Simulation summary

With HSE, we obtain for orthorhombic BiYCl₆ [Fdd2, No. 43] a calculated bandgap energy of 5.14 eV.
With r2SCAN+rVV10, we obtain for rhombohedral MoBe₂MgO₆ [R3̄, No. 148] a calculated bandgap energy of 2.71 eV.
With r²SCAN, we obtain for tetragonal SnZr₂PdTe₂ [P4̄m2, No. 115] a calculated bandgap energy of 0.00 eV.
With GGA-PBE, we obtain for tetragonal ZrLaAs [P4/nmm, No. 129] a calculated bandgap energy of 0.00 eV.
Calculations on tetragonal PtBaSi₃ [I4mm, No. 107] with GGA-PBE yield a calculated bandgap energy of 0.00 eV. When it is measured, the band gap is 0 eV (BaNiSn3 type, a metal, no gap).
Calculations on monoclinic V₂TiZnO₈ [C2/m, No. 12] with r²SCAN yield a calculated bandgap energy of 2.42 eV.
With r2SCAN+rVV10, we obtain for cubic CdSr₃F₈ [Pm3̄m, No. 221] a calculated bandgap energy of 5.64 eV.
With HSE, we obtain for orthorhombic Sn₃Sb₂Se₆ [Pnma, No. 62] a calculated bandgap energy of 0.97 eV.
With HSE, we obtain for tetragonal LiRbO [P4/nmm, No. 129] a calculated bandgap energy of 3.30 eV.
Calculations on triclinic Bi₂Pb₂Ca₃O₁₂ [P1, No. 1] with HSE yield a calculated bandgap energy of 1.61 eV.
Calculations on tetragonal TlSi₂P₃ [P4̄m2, No. 115] with r2SCAN+rVV10 yield a calculated bandgap energy of 0.00 eV.
With HSE, we obtain for GaRhCl6 [Fdd2] a calculated bandgap energy of 3.56 eV.
With an optimally tuned hybrid with spin-orbit coupling, we obtain for triclinic Cs₃MgP₃H₄O₄ [P1̄, No. 2] a calculated bandgap energy of 4.72 eV.
Calculations on tetragonal TaLi₂KTe₄ [I4̄2m, No. 121] with HSE yield a calculated bandgap energy of 1.53 eV.
Calculations on monoclinic Al₂Ni₃Sr₅O₁₄ [C2, No. 5] with r²SCAN yield a calculated bandgap energy of 0.96 eV.
Calculations on tetragonal MoTl₂S₄ [I4̄2m, No. 121] with HSE yield a calculated bandgap energy of 2.26 eV.
With HSE, we obtain for monoclinic SrKPSe₄ [P2₁/m, No. 11] a calculated bandgap energy of 2.50 eV.
With DD-RSH-CAM, we obtain for orthorhombic Na₇B₃N₃Cl₇ [Pmm2, No. 25] a calculated bandgap energy of 7.48 eV.
Calculations on orthorhombic Ac₂SbO₂ [Cmce, No. 64] with r²SCAN yield a calculated bandgap energy of 0.76 eV.
With HSE, we obtain for monoclinic SiBO₃Cl [Cc, No. 9] a calculated bandgap energy of 7.76 eV.
Calculations on dehydrated K-natrolite (Al₂K₂Si₃O₁₀) with HSE yield a calculated bandgap energy of 6.52 eV.
Calculations on tetragonal Ga₃AuBa [I4mm, No. 107] with r²SCAN yield a calculated bandgap energy of 0.00 eV.
With r²SCAN, we obtain for BaSc2Sn2 [I4/mmm] a calculated bandgap energy of 0.00 eV.
With HSE, we obtain for rhombohedral lithium nitrate [R3̄c, No. 167] a calculated bandgap energy of 5.11 eV.
With HSE, we obtain for β-stannous fluoride a calculated bandgap energy of 4.21 eV.
Calculations on Li3GaO3 [C2221] with r²SCAN yield a calculated bandgap energy of 4.31 eV.
With HSE, we obtain for monoclinic RbBa₃N₃Te₃ [P2₁/m, No. 11] a calculated bandgap energy of 2.42 eV.
Calculations on cubic Mg₂KCsF₆ [Fm3̄m, No. 225] with r²SCAN yield a calculated bandgap energy of 7.80 eV.
Calculations on SrBi2O6 [P-31m] with HSE yield a calculated bandgap energy of 2.76 eV. Experiment gives it an optical gap of 2.0 eV (diffuse reflectance).
With r²SCAN, we obtain for tetragonal Ni₄YRbAs₄ [P4/nmm, No. 129] a calculated bandgap energy of 0.00 eV.
Calculations on orthorhombic Rh₄La₃Ge₄ [Immm, No. 71] with r²SCAN yield a calculated bandgap energy of 0.00 eV.
With HSE, we obtain for BeNiF6 [Pbca] a calculated bandgap energy of 3.84 eV.